According to RPBE at r2SCAN's lattice, a complex of F substituting for N and Fe substituting for Ga in gallium nitride GaN (Cs-symmetric defect, net charge +2) has a defect bond length d_F-Fe from a single-k-point calculation in the 72-site supercell of 2.146 angstrom.

At the DFT-r2SCAN level, a Zn atom (with a share of the trapped electrons; neighbours O at 2.00, 2.04 and 2.07 Å; nearest metal Zn at 2.82 Å; 1.68 Å from the defect) at an O vacancy (charge 0; the missing O was bonded to 4 Zn; nearest metals Zn at 1.7 Å, Zn at 1.8 Å, Zn at 1.9 Å, Zn at 2.1 Å and Zn at 3.2 Å) in amorphous indium-zinc oxide (1:5 In:Zn) (remark: not checked against measurements; a learned potential made the glass; it may ionize in a larger cell; with the core hole its sign may differ) shows an initial-state ΔBE(Zn 1s) vs. the Zn mean in the defect-free film of 0.83 eV and an initial-state ΔBE(Zn 1s) vs. the same atom without the defect of 0.89 eV.

At the RPBE on rescaled r2SCAN geometries level, I migration by the interstitial mechanism in RhSi (Pnma) (at rest I takes a site of Si and pushes that atom out) (remark: not checked against measurements; the lowest interstitial has a host atom off its site, which may take a high barrier to reach; the small cell strains the interstitial, raising its energy; the small cell strains the saddle, raising its energy; a lower path may have been missed) shows an E_m in the (100) plane (w/o ZPE) of 2.54 eV and a migration energy E_m within the (100) plane including r2SCAN ZPE of 2.53 eV.

According to r2SCAN + Landauer transport, F at the Σ = 9 (114)[1-10] symmetric tilt grain boundary in bcc W (interstitial solute, areal density 1.17 nm⁻²) (remark: this method missed its lab check on pure metals' clean boundaries; may not be converged) has an added area-specific resistance vs. the undoped boundary of 0.12 fΩ m², a resistance–area product (RA) of 1.44 fΩ m², a mean electron reflectivity of 55.7 % and a Landauer conductance per unit area of 0.3855 ×10¹⁵ S/m².

At the rev-vdW-DF2 level, SnSe2 under ZrSSe (S-Zr-Se from the bottom), AbC CaB-stacked bilayer (site order bottom to top, uppercase = anion, coherently strained layers) (remark: not checked against measurements; sensitive to the choice of valence shells) shows a total energy referenced to the AbC AbC stacking order of 73.95 meV per unit cell and an interlayer separation measured between the facing planes of atoms of 3.566 angstrom.

According to G0W0@ωB97X-D3(BJ)//ωB97X-D3(BJ), gaseous AlH3(C2H4) (name: (ethylene)trihydridoaluminium) (remark: not checked against measurements) has an ionization energy of occupied level 2, counted from the highest, degenerate levels grouped of 11.6 eV, an ionization energy of occupied level 3, counted from the highest, degenerate levels grouped of 14.2 eV, an ionization energy of occupied level 4, counted from the highest, degenerate levels grouped of 14.6 eV, an ionization energy of occupied level 5, counted from the highest, degenerate levels grouped of 16.0 eV, an ionization energy of occupied level 6, counted from the highest, degenerate levels grouped of 17.5 eV and an ionization energy of occupied level 7, counted from the highest, degenerate levels grouped of 20.7 eV.

According to DFT-r2SCAN, a Zn atom (neighbours O at 1.92, 1.95 and 2.04 Å; nearest metal Zn at 2.66 Å; 1.81 Å from the defect) with the most spin in its sphere at an O vacancy holding one H (charge 0; as H on metal; the missing O was bonded to 4 Zn; nearest metals Zn at 1.5 Å, Zn at 1.6 Å, Zn at 1.8 Å, Zn at 2.4 Å and Zn at 3.5 Å) in amorphous Ga-Zn oxide (Ga:Zn = 1:2) (remark: not checked against measurements; a learned potential made the glass; the isotropic part lacks core polarization; this form is never the stable one in HSE06) has an A_iso(⁶⁷Zn) of 368 MHz, a principal ⁶⁷Zn hyperfine coupling constant of smallest magnitude of 354 MHz, a ⁶⁷Zn hyperfine tensor eigenvalue of second-largest magnitude of 358 MHz and a ⁶⁷Zn hyperfine principal value (largest in magnitude) of 391 MHz.

At the r2SCAN molecular dynamics level, the recoil ejection of Al(OH) from the surface of (10-10) surface of AlN with one OH bonded to each surface Al and one H bonded to each surface N (15.55 eV of recoil energy imparted along the outward normal to the entire Al(OH) moiety, attached via 3 Al–N bonds with its Al lying 2.16 Å beneath the topmost atom, 0.93 nm² simulation cell, 0 K, single run) shows a net restoring force F acting on the recoiling Al(OH) at 79.76 fs of 0.59 eV/Å and a net restoring force F acting on the recoiling Al(OH) at 104.53 fs of 0.02 eV/Å.